1. AlMe2Cl-adsorbed Si(110) slab with one H atom on each top Si atom, coverage 0.80 per nm², intact: r2SCAN+rVV10 (remark: not checked against measurements; counts from the monomer, though the vapour can be largely dimers) adsorption energy (negative if bound) -0.50 eV
2. HF adsorbed on C54-TiSi2(111) with Si termination: r2SCAN+rVV10//rev-vdW-DF2 (remark: the same calculation in rev-vdW-DF2 missed its lab check) adsorption energy (negative if bound) -0.23 eV
3. amorphous Al2O3 with 7.2 F per nm², with adsorbed SiH3(NiPr2), coverage 0.90 per nm², intact: HSE06-D3//r2SCAN+rVV10 (remark: not checked against measurements; one small patch, and a learned potential made the glass; the surface is metastable, as it has a lower form; a bond of the surface opens) adsorption energy (negative if bound) -1.30 eV
4. NO adsorbed on the β-Si3N4(0001) surface bearing 6.0 F and 6.0 NH groups per nm², coverage 0.67 per nm², intact: RPBE-D3//r2SCAN+rVV10 (remark: not checked against measurements) adsorption energy (negative if bound) -0.17 eV